## ScCp3 adsorbed on Al/Sc-terminated Al3Sc(111) precovered with 15.3 Al per nm², supercell area of 2.03 nm²
rev-vdW-DF2 results
remark: this method missed its lab check on clean surfaces; the surface itself rearranges
ΔE_ads (negative for stable adsorption): -1.12 eV
adsorption energy relative to that on the clean surface (positive = destabilized): 0.36 eV

## Ge, substitutional Au dopant (Au_Ge), at the measured lattice, charge 0, spin 1/2, about Cs symmetry, nucleus: Ge with 4 Ge at 2.43 to 2.46 Å, 4.73 Å from the atom with the most spin, mean of 2 alike
HSE results
remark: sensitive to the k-mesh; rough, as it's sensitive to the k-mesh; the isotropic part lacks core polarization
principal HFCC A(⁷³Ge), smallest in magnitude: -4.81 MHz
⁷³Ge hyperfine principal value A2 (ordered by magnitude): -4.86 MHz
principal ⁷³Ge HFCC of greatest magnitude: -8.22 MHz

## amorphous 1:2:1 indium-gallium-zinc oxide, In atom (bonded to 4 O; 2.56 Å from the defect) at interstitial H (charge +1; as a hydroxyl; nearest metals Ga at 2.4 Å, Ga at 2.5 Å, In at 2.6 Å, Ga at 2.7 Å and In at 3.0 Å)
HSE06 on r²SCAN geometries results
remark: such values missed their lab check, which had only other elements; a learned potential made the glass
¹¹⁵In C_Q: -301 MHz

## TiN(111), with a full layer of NH in the places of the next N, Cl atom (bonded to Hf; accepting 2 H bonds from N; one of 4 alike) of intact adsorbed HfCl4, coverage 1.08 per nm²
r²SCAN on r²SCAN+rVV10 geometries results
remark: an idealized termination
Cl Bader charge (ground state): -0.66 e
atoms-in-molecules (AIM) charge on Cl with the core vacancy present and its charge counted: 0.03 e
extra electrons in the adsorbate's Bader volumes with the core hole relative to the ground state (overestimate of charge transfer): 0.39

## amorphous 2:1:3 indium-gallium-zinc oxide, O atom (bonded to 2 In, 1 Ga and 1 Zn; 3.02 Å from the defect) at interstitial H (charge -1; as a hydroxyl; nearest metals Zn at 2.5 Å, Zn at 2.5 Å, In at 2.7 Å, Ga at 2.7 Å and Zn at 3.2 Å)
LAK on r²SCAN geometries results
remark: such values missed their lab check; a learned potential made the glass; it may ionize in a larger cell; metals trap two of the electrons, and in HSE06 such forms are almost never as stable as charge +1
¹⁷O NMR quadrupolar coupling parameter C_Q: 2.82 MHz

## head-to-tail 90° domain wall on the (011) plane in Pca21 Hf0.5Zr0.5O2, a twin that exchanges b and c, by the operation (a,c,b), cations ordered in planes that alternate along a
r²SCAN results
remark: not checked against measurements
domain-wall energy: 264.7 mJ/m²
barrier for the whole wall to move one step, with oxygen staying in its cation tetrahedron: 12.0 mJ/m²
difference in polarization between the two sides of the wall, O staying in its cation tetrahedron: 73.6 μC/cm2

## surface step CH2C(O)CHC(O)O* + O* → CHC(O)CHC(O)O* + OH* on the (111) face of platinum
rev-vdW-DF2 results
remark: this method missed its lab check
ETS − EIS, with the reactants adsorbed separately as the initial state: 1.57 eV

## AlN, Al monovacancy neighboring a Sc dopant on an Al site (V_Al–Sc_Al), charge -1, spin 1, about Cs symmetry, nucleus: N with 4 Al at 1.89 to 1.90 Å, 2.91 Å from the atom with the most spin, mean of 2 alike
DD-PBE0 on HSE06 geometries results
a_iso(¹⁴N): 1.75 MHz
¹⁴N dipolar HFCC A_dip (A∥ = A_iso + 2A_dip): 0.92 MHz
e²Qq/h (¹⁴N): -0.04 MHz
net spin within the atom's Voronoi cell: 0.031 electrons

## reaction Ni(Me-amd)2* → Ni(Me-amd)* + Me-amd* on Ni/Si-terminated NiSi(111) precovered with 5.2 Cl per nm², 1.54 nm² cell, Me-amd: N,N'-dimethylacetamidinate
r²SCAN+rVV10//rev-vdW-DF2 results
remark: the same calculation in rev-vdW-DF2 missed its lab check on clean surfaces' barriers; the layer rearranges into a higher form than its reference, and a lower one may exist; the saddle has no imaginary mode on a rigid slab; the surface itself rearranges; the search may have missed a lower arrangement of the layer
intrinsic activation energy of the surface step, from the adsorbed reactant: 0.15 eV

## Ga dangling bond back-bonded to three As atoms near the HfO2/GaAs(110) interface, 1.0 Å into the GaAs from interface 1, the upper (110) face of GaAs against HfO2, total charge 0, reaction: Ga• + H2O → Ga-OH + H
RPBE results
remark: one path at one site in one model; the released atom ends up bonded, not free; may include a change elsewhere in the stack; not checked against measurements
reverse reaction barrier: 1.08 eV

## amorphous SiO2 of ordinary density, built by bond switching, reaction Si-O + H2 → Si-H + H-O of one molecule with one Si-O bond, at one 1.64 Å bond picked for a low product, with the attacked Si bonded to 4 O, and the leaving O to 2 Si at an angle of 143° to the bond
r²SCAN on r²SCAN+rVV10 geometries results
remark: the same calculation in r2SCAN+rVV10 missed its lab check on reaction energies; the glass is a bond-switching model
ΔEr with respect to the isolated gas molecule and the empty glass host (exothermic if < 0): 0.31 eV

## zinc-blende GaAs (F-43m), As on Ga's site next to Be on Ga's site, charge +1, atom: Ga with 4 As at 2.44 to 2.51 Å, 4.1 Å from the defect
r²SCAN results
net Bader charge on Ga in the ground state: 0.66 e
Bader charge difference Δq of Ga (defective minus pristine crystal): -0.01 e

## interstitial O near the interface of orthorhombic Hf0.5Zr0.5O2(100) on amorphous SiO2, 0.1 Å into the orthorhombic Hf0.5Zr0.5O2 from interface 1, bonded to 2 Hf + 1 Zr at charge +1, bonded to 1 Hf + 1 Si + 1 Zr at charge -2
HSE results
remark: one site in one model; a metastable level; the defect moves or rebonds away from this site; this method missed its lab check
position of the 0/-1 level above the valence-band top of orthorhombic Hf0.5Zr0.5O2: 2.71 eV
adiabatic (0/-1) trap level below the orthorhombic Hf0.5Zr0.5O2 conduction band: 2.85 eV
(0/-1) charge transition level above the a-SiO2 VBM: 3.31 eV
EC − Et (0/-1, a-SiO2): 4.17 eV
position of the -1/-2 level above the valence-band top of orthorhombic Hf0.5Zr0.5O2: 1.53 eV
adiabatic (-1/-2) trap level below the orthorhombic Hf0.5Zr0.5O2 conduction band: 4.04 eV

## Ru-doped Σ5 (001) twist grain boundary of fcc Rh, substitutional (Rh replaced), solute loading 1.38 atoms per nm²
r²SCAN + Landauer transport results
remark: this method missed its lab check on pure metals' clean boundaries; may not be converged
ΔRA relative to the clean boundary: 0.016 fΩ m²
resistance–area product (RA): 0.414 fΩ m²
average probability of electron reflection: 49.6 %
Landauer conductance divided by cross-sectional area: 1.199 ×10¹⁵ S/m²

## zero-bias MIM junction of FE HfO2(111) (Pca2_1) with Ru(0001) on both sides, 6 cation planes thick, hcp Ru strained to fit the film, abrupt single-domain model, polarization counted from cubic fluorite, with 1/2 O removed and 1/2 F added for each outermost cation at its top interface
r²SCAN+rVV10 results
remark: not checked against measurements
shift in the average of the top and bottom electron barriers on switching the polarization from down to up: 0.03 eV
net energy change on reversing the polarization from down to up: -0.06 J/m^2
first-order offset voltage applied to the top electrode to make Pup and P_down equally stable: 0.08 V

## Si(111), with one H on each top Si atom, etch step (*Si)3Si(OH) + OH(g) → Si-O-Si, with the radical bridging the two atoms whose bond has parted (OH• breaking the Si-Si back bond), 1.15 nm² cell
r²SCAN+rVV10 results
remark: its electronic state is in doubt
ΔZPE of reaction (separated reactants → product): 0.16 eV

## sapphire (Al2O3), C interstitial (C_i), q = -2, defect density 1×10²⁰ cm⁻³, without phonon-carrier scattering, orientational average
HSE06 (partly with r²SCAN force constants) + T-matrix and Boltzmann transport results
remark: the same calculation in r2SCAN missed its lab check on dopants that give free carriers; the defect's scattering is probably a little low
phonon thermal conductivity at room temperature including only the defect's force-constant perturbation and not its mass: 26.5 W/(m·K)

## uncovered (110) face of tungsten, N atom (bonded to 2 C and Sn, and to W of the surface; one of 2 alike) of intact adsorbed Sn(NMe2)4, surface concentration Γ = 0.88 nm⁻²
PBEsol ΔSCF on r²SCAN+rVV10 geometries results
remark: not checked against measurements; at best metastable, as a reacted form is lower
Fermi-referenced nitrogen 1s binding energy plus the adsorbate-free surface's work function, minus the 1s binding energy of nitrogen bonded to 2 C and Sn in gaseous Sn(NMe2)4: -0.36 eV

## one extra Ag atom in organosilicate glass (SiCOH) with a 1:1 methyl:Si ratio, in the 0 charge state, mean over the most stable site of each cell
HSE06 on r²SCAN geometries results
remark: not checked against measurements; the glass is a bond-switching model
E_sol vs. isolated Ag atom: 0.09 eV

## parallel bilayer of H-WTe2 on PtS2 in AbC AbA stacking, stacking written from the bottom layer up, anion sites capitalized, lattice mismatch fully accommodated by strain
optB86b-vdW results
remark: not checked against measurements
electrostatic potential of the top vacuum region relative to the bottom one: 425.4 mV
rigid-layer shear (C) mode frequency: 15.9 cm-1
rigid-layer breathing mode frequency: 23.0 cm-1

## near-interface C_O in an a-HfO2/a-In3GaZn2O8 stack, depth in a-In3GaZn2O8 = 0.5 Å, relative to interface 1
r²SCAN results
remark: one site in one model; one charge is only metastable; the glass itself may hold the carrier; the defect moves or rebonds away from this site; includes a wider rearrangement of the stack; the same calculation in HSE06 missed its lab check
(+6/+4) charge transition level above the a-In3GaZn2O8 VBM: 1.97 eV
(+6/+2) charge transition level above the a-In3GaZn2O8 VBM: 1.62 eV

## clean Au(111) single-crystal surface, ordered monolayer of the alcohol C10H5F17O (R-OH → RO* + ½ H2, R = 1H,1H,2H,2H-perfluorodecyl), 1-molecule cell, 2.75 molecules/nm²
optB88-vdW on rev-vdW-DF2 geometries results
remark: this kind of calculation missed its lab check; such changes were mostly too negative; noisy by about 0.05 eV; without the herringbone reconstruction
work function shift relative to the uncoated surface: 0.61 eV

## clean RuO2(110), etch step *OH + *OH → *O + H2O(g) (H2O forming from OH and a neighbouring OH; once the site has reacted with 2 HF), 1.18 nm² supercell
r²SCAN+rVV10 results
remark: not checked against measurements; other bonds change too; r2SCAN+rVV10's magnetism here may be an artefact; the initial surface may have a lower form
energy change of reaction through to fully separated products: 3.18 eV
ΔEr to the separated products at the best site found: 2.04 eV
reaction energy with the products still adsorbed: 0.89 eV

## TaAl3 (I4/mmm), D022 structure, under a constant hydrostatic pressure of 8 GPa, in shear on (001) along [010], other stresses relaxed, stress and strain counted from the hydrostatic state
r²SCAN results
remark: past the first instability in r2SCAN
shortest Ta–Al bond length at peak stress among bonds present in the unstrained crystal: 2.61 Å
maximum Ta–Al bond length at peak stress (bonds as defined in the unstrained crystal): 3.43 Å
shortest Al–Al bond length at peak stress among bonds present in the unstrained crystal: 2.6 Å
d_max(Al–Al) at peak stress over the neighbour pairs of the undeformed lattice: 3.32 Å